| Formula | Space group | System | Theory | Result |
|---|---|---|---|---|
| RbCu2I3 | Pnma, #62 | Rb-site Sr (Sr_Rb), substitution level 1/8 | DFT (PBEsol) | substitution energy 1.0 eV |
| MnFe6PtNi2 | P4mm | - | r2SCAN meta-GGA | formation energy 0.0 eV/atom |
| Pd3Ni3GeSi2 | P31m, #157 | Si-site Sb (Sb_Si), substitution level 1/6 | HSE06 hybrid DFT | density of states within about 0.4 eV of the Fermi level 0.168 states/eV per atom |
| Sr2RuZnO6 | C2/m, #12 | Zn-site Hg (Hg_Zn), substitution level 1/4 | HSE06 hybrid DFT | net spin moment of the cell 8.001 μB; largest spin moment on one atom 1.466 μB |